[LDA] SrGeOSe₂ (P2₁2₁2₁) (remark: doubtful: it includes the strain energy of another functional's geometry): enthalpy of formation = -1.52 eV/atom
[r2SCAN+rVV10] CuGe₂P₃ (Imm2): enthalpy of formation = -0.13 eV/atom
[MACE-MPA-0+D3(BJ) (machine-learned potential)] InSiTe3 (C2/m), sheet, 1 layer: enthalpy of formation = -0.10 eV/atom
[r²SCAN] Co5Ni4CuAg2 (Cm): enthalpy of formation = 0.22 eV/atom
[GGA-PBEsol] ordered Cs₀.₅Li₀.₅AgBr₂ (I222): enthalpy of formation = -1.09 eV/atom
[rMS-RPBEl] TaTiRu₄Rh₂Al₄ (I4mm) (remark: doubtful: it includes the strain energy of another functional's geometry): enthalpy of formation = -0.84 eV/atom
[r²SCAN] Pd₅Ag₄Zn (P4/mmm): enthalpy of formation = -0.19 eV/atom
[HSE] Fe8Si (I4/mmm) (remark: doubtful: it includes the strain energy of another functional's geometry): enthalpy of formation = 0.36 eV/atom